Formula, Case, Functional, Remark, Shift in adsorption energy vs. the clean surface (positive if weaker) [eV]
MoO2F2 adsorbed on Mo(110) with an Zn precoverage of 14.3 nm⁻², 1.12 nm² cell, RPBE//rev-vdW-DF2, the same calculation in rev-vdW-DF2 missed its lab check on clean surfaces; it may split as it lands, 2.55
HCO adsorbed on Ru(10-15) precovered with 2.4 Me-amd per nm², "1.69 nm² cell, Me-amd: N,N'-dimethylacetamidinate", rev-vdW-DF2, this method missed its lab check on clean surfaces; an adsorbed state may be short-lived; the clean surface's cell may differ in width, 0.19
Ni(tmeda)Cl2 adsorbed on Ni/Si-terminated NiSi(111) precovered with 5.2 Cl per nm², "1.54 nm² cell, tmeda: tetramethylethylenediamine", RPBE//rev-vdW-DF2, "the same calculation in rev-vdW-DF2 missed its lab check on clean surfaces; the layer rearranges into a higher form than its reference, and a lower one may exist; it may split as it lands; the search may have missed a lower arrangement of the layer; may be bound too weakly, as this method favours another spin; it binds differently on the clean surface", 1.40
SiCl on the Si-terminated (110) surface of Mo3Si precovered with 14.8 F/nm², 1.35 nm² cell, RPBE//rev-vdW-DF2, "the same calculation in rev-vdW-DF2 missed its lab check on clean surfaces; the surface itself rearranges; the layer rearranges into a higher form than its reference, and a lower one may exist; the layer has a lower arrangement that the search missed; may include a further rebuilding of the surface; the clean surface was searched harder than the layer", 1.07
Sc(Me-amd)Cp2 adsorbed on Al/Sc-terminated Al3Sc(111) precovered with 3.4 C2H5 per nm², "2.03 nm² cell, Me-amd: N,N'-dimethylacetamidinate", RPBE//rev-vdW-DF2, the same calculation in rev-vdW-DF2 missed its lab check on clean surfaces; it binds differently on the clean surface, 0.40
CH3CH(CH3)OH adsorbed on a (111) rhodium surface already carrying 1.9 acetylacetonate groups per square nanometer, "1.57 nm² cell, acac: acetylacetonate", RPBE//rev-vdW-DF2, the same calculation in rev-vdW-DF2 missed its lab check on clean surfaces; the clean surface's cell may differ in width, 0.22
HCO on iridium(111) with a Me-amd precoverage of 2.5 per nm², "1.61 nm² cell, Me-amd: N,N'-dimethylacetamidinate", optB88-vdW//rev-vdW-DF2, the same calculation in rev-vdW-DF2 missed its lab check on clean surfaces; the clean surface's cell may differ in width, -0.03
Si3H8 adsorbed on the mixed cobalt/silicon-terminated (100) face of CoSi already covered with 4.3 PF3 species per square nanometer, 1.17 nm² cell, optB88-vdW//rev-vdW-DF2, the same calculation in rev-vdW-DF2 missed its lab check on clean surfaces; an adsorbate has partly split; an adsorbed state may be short-lived; it may split as it lands, 1.90
AlCl3 adsorbed on Al-terminated θ-CuAl2(001) precovered with 3.8 (Cp) per nm², 1.83 nm² cell, optB88-vdW//rev-vdW-DF2, the same calculation in rev-vdW-DF2 missed its lab check on clean surfaces; the surface itself rearranges; the search may have missed a lower arrangement of the layer; the clean surface's cell may differ in width; it binds differently on the clean surface, 0.52
CoCl adsorbate on the CoAl(110) slab with mixed Al–Co termination and a pre-existing Cl adlayer of 6.6 atoms/nm², 0.91 nm² cell, r2SCAN+rVV10//rev-vdW-DF2, the same calculation in rev-vdW-DF2 missed its lab check on clean surfaces; the energy of spin polarization is rev-vdW-DF2's; the program warned about an electronic state; the slab's lower magnetic state isn't used, 1.03
Ti(N(CH3)2)2Cl2 adsorbed on Si-terminated C54-TiSi2(111) precovered with 5.1 I per nm², 1.36 nm² cell, rev-vdW-DF2, this method missed its lab check on clean surfaces; it binds differently on the clean surface, 1.11